With AM05, we obtain for Pb₃SnTe₄ [C2/m] (remark: doubtful) a hole eff. mass (directional harmonic avg.) of 0.089 mₑ.

Calculations on CsAuZnTe₂ [Cmme] with GGA-PBEsol yield a hole eff. mass (directional harmonic avg.) of 0.489 mₑ, a GH of 4.97 GPa, a Hill-averaged Young's modulus of 13.72 GPa, a frequency of the highest optical mode at Γ in the computed cell of 193.7 cm-1, a ν_VRH of 0.380 and a longitudinal wave velocity of the polycrystalline aggregate of 1.991 km s⁻¹.

With WC, we obtain for ordered BeSe₀.₅S₀.₅ [Cmmm] a hole eff. mass (directional harmonic avg.) of 0.584 mₑ, a GH of 39.58 GPa, a Hill-averaged Young's modulus of 102.0 GPa, a frequency of the highest optical mode at Γ in the computed cell of 592.0 cm-1, a BeS–BeSe mixing energy (P42/mnm endmembers as reference) of 6.544 meV atom⁻¹ and a ν_VRH of 0.288.

Calculations on ordered La₂S₂Te₀.₅Se₀.₅ [C2/m] with SCAN+rVV10 yield a hole eff. mass (directional harmonic avg.) of 1.516 mₑ and a La₂S₂Te–La₂S₂Se mixing energy (Immm endmembers as reference) of 9.719 meV atom⁻¹.

Calculations on InGa3Se4I4 [P1] with HSE06+D3(BJ) yield a hole eff. mass (directional harmonic avg.) of 0.542 mₑ, a GH of 10.32 GPa, a Hill-averaged Young's modulus of 26.06 GPa, a frequency of the highest optical mode at Γ in the computed cell of 282.1 cm-1, a GaSeI–InSeI mixing energy (C2/m endmembers as reference) of 4.271 meV atom⁻¹ and a ν_VRH of 0.263.

Calculations on Cu₂AgAl₃O₆ [C2/m] with vdW-DF-cx (remark: doubtful) yield a hole eff. mass (directional harmonic avg.) of 1.319 mₑ.

With MS1, we obtain for CsCd2BO3Cl2 [R32] a hole eff. mass (directional harmonic avg.) of 2.169 mₑ.

With PBEsol+D3(BJ), we obtain for ordered AlSb₀.₅As₀.₅ [P4̄m2] (1 + 1 superlattice) a hole eff. mass (directional harmonic avg.) of 0.188 mₑ.